First-principles data

According to r²SCAN, the (20-21) surface of PtPb in P63/mmc has a surface formation energy of 0.85 J m⁻².